Calculations on the reaction Si2H6 → SiH2(SiH3)* + H* on a-HfO2 with an OH site density of 6.7 sites/nm² (10 Pa gas pressure, 1.19 nm² cell) with transition-state theory on r2SCAN+rVV10 (remark: this method missed its lab check on sticking probabilities; a lower path may exist; one patch of a glass that a learned potential made; other bonds change too; the product can fall back, so it assumes a further step that takes 1 s; the saddle may be that of another motion; with estimated vibrations) yield a log10 of the net rate per site in s⁻¹, ignoring competing reactions (150 °C) of -12.5, a log10 of the net rate per site in s⁻¹, ignoring competing reactions (250 °C) of -12.7, a log10 of the net rate per site in s⁻¹, ignoring competing reactions (350 °C) of -12.8 and a log10 of the net rate per site in s⁻¹, ignoring competing reactions (450 °C) of -12.9. With transition-state theory on rev-vdW-DF2//r2SCAN+rVV10, we obtain for the reaction [C4H9S]* + GaMe3 → Me* + [C4H9S]GaMe2 (GaMe3 = trimethylgallium) at a full inhibitor layer of butanethiol (bound by BuSH → C4H9S* + ½ H2; 5.6 per nm²) on clean TiN(100) (10 Pa gas pressure, 1.78 nm² cell) (remark: not checked against measurements; from a constrained structure, not a true saddle; in the adsorbed product the ligand only bridges to the surface; the products lie above the transition state; the reference layer relaxed to a lower form; the top may be a constrained point on the way into the layer; with estimated vibrations) a log10 of the reverse rate constant in s⁻¹ (250 °C) of 9.7. With transition-state theory on r2SCAN+rVV10, we obtain for the reaction [C3H4F3S]* + HfCl4 → Cl* + [C3H4F3S]HfCl3 at a full inhibitor layer of CF3C2H4SH (bound by CF3C2H4SH → C3H4SF3* + ½ H2; 6.1 per nm²), less one molecule per cell, on Cu(111) (clean surface) (10 Pa gas pressure, 1.48 nm² cell) (remark: not checked against measurements; from a constrained structure, not a true saddle; the reference layer relaxed to a lower form; the separated products may be too high; with estimated vibrations) a log10 of the net rate per site in s⁻¹, ignoring competing reactions (150 °C) of -19.4, a log10 of the net rate per site in s⁻¹, ignoring competing reactions (250 °C) of -15.7 and a log10 of the net rate per site in s⁻¹, ignoring competing reactions (350 °C) of -13.1. Calculations on the reaction [C4H9S]* + HfCl4 → Cl* + [C4H9S]HfCl3 at a full inhibitor layer of butanethiol (bound by BuSH → C4H9S* + ½ H2; 5.7 per nm²) on 0.25 ML O(hcp)/Ru(0001) in the (2×2) phase (10 Pa gas pressure, 1.76 nm² cell) with transition-state theory on rev-vdW-DF2//r2SCAN+rVV10 (remark: not checked against measurements; from a constrained structure, not a true saddle; the top may be a constrained point on the way into the layer; with estimated vibrations) yield a log10 of the net rate per site in s⁻¹, ignoring competing reactions (150 °C) of -30.1, a log10 of the net rate per site in s⁻¹, ignoring competing reactions (250 °C) of -24.5 and a log10 of the net rate per site in s⁻¹, ignoring competing reactions (350 °C) of -20.6. Calculations on the reaction O-H* + SiHCl3 → O-SiHCl2* + HCl on a-SiO2 with an OH site density of 4.1 sites/nm² (1.45 nm² surface unit cell) with ωB97M-V//r2SCAN+rVV10 (remark: r2SCAN+rVV10 missed its lab check on barriers; a lower path may exist; one patch of a glass that a learned potential made; the reference surface relaxed to a lower form; the slab has a lower form) yield a transition-state energy (relative to the separated reactants) of 0.24 eV. With rev-vdW-DF2//r2SCAN+rVV10, we obtain for WF6 adsorbed on a full inhibitor layer of acetylacetone (enol) (bound by Hacac → C5H7O2* + ½ H2; 2.7 per nm²), less one molecule per cell, on bare W(110) (1.48 nm² cell) (remark: not checked against measurements) a molecular adsorption energy (negative if bound) of -2.02 eV.